Calculated properties

GaAl4P4As (Imm2, #44), (100) facet, 5.8 Å thick film | HSE06 hybrid DFT | calculated smallest direct gap 1.266 eV
SrMgSe2 (R-3m), (11-20) surface, 10.3 Å film | TASK | calculated smallest direct gap 3.600 eV
Zn2Sn2GeO8 (C2/m, #12), (100) facet, 5.2 Å thick film | HSE06@PBE | calculated smallest direct gap 4.103 eV
Zn2SiO4 (I-42m, #121), (101) facet, 8.1 Å thick film | SCAN | calculated smallest direct gap 3.455 eV; vs experiment: bulk Zn2SiO4 (willemite, R-3): band gap 5.4 eV
Ga4AlAsSb4 (Cm, #8), (010) facet, 4.3 Å thick film | HISS | calculated smallest direct gap 2.188 eV
GaAl4P2As3 (Imm2, #44), (100) facet, 4.0 Å thick film | HSE06 hybrid DFT | calculated smallest direct gap 2.878 eV
Sn2Ge2S3Se5 (Pm, #6), two-dimensional crystal, 1 layer thick | MVS | calculated smallest direct gap 1.230 eV
CdS (P42/mnm, #136), (110) facet, 12.5 Å thick film | HSE06 hybrid DFT | calculated smallest direct gap 0.624 eV; vs experiment: bulk CdS (P63mc): band gap 2.4 eV (295 K)
HfNH (F-43m), (110) surface, 10.4 Å film | TASK | calculated smallest direct gap 2.944 eV
TeSe2 (R-3m), sheet, 1 layer | optPBE-vdW | calculated smallest direct gap 1.089 eV
MgPbS2 (R-3m, #166), (11-20) facet, 3.9 Å thick film | HSE06 hybrid DFT | calculated smallest direct gap 3.760 eV
Ga2SiSe (I-42d, #122), (110) facet, 4.0 Å thick film | HISS | calculated smallest direct gap 2.246 eV
Cd5SSe4 (I-4, #82), (100) facet, 19.1 Å thick film | HISS | calculated smallest direct gap 1.632 eV
BaTeS3 (Pnma, #62), (001) facet, 22.0 Å thick film | HSE06 hybrid DFT | calculated smallest direct gap 2.912 eV
Lu2Te3 (Fddd, #70), (001) facet, 12.6 Å thick film | r2SCAN meta-GGA | calculated smallest direct gap 1.492 eV
PbSbO2I, slab cut parallel to the (110) plane, approximately 11 Å thick, indexed in the unit cell of the ordered structure | HISS | calculated smallest direct gap 3.625 eV